DFT results

Calculations on a (0001) slab of Te-I (11.9 Å thick film) with SevenNet-l3i5 (machine-learned potential) yield a γ_surf of 0.22 J/m^2. With r2SCAN, we obtain for a (112̄0) slab of Au1 Co1 In1 (P3m1, #156) (6.7 Å thick film) (remark: doubtful: it includes the strain energy of another functional's geometry) a γ_surf of 0.62 J/m^2. With r2SCAN+SOC, we obtain for a (100) slab of B1 Ru1 (Immm, #71) (4.3 Å thick film) (remark: doubtful: it includes the strain energy of another functional's geometry) a γ_surf of 2.73 J/m^2. Calculations on the (100) surface of Ru5Rh (C2/m) (14.1 Å film) with MACE-MPA-0 (machine-learned potential) yield a γ_surf of 2.90 J/m^2.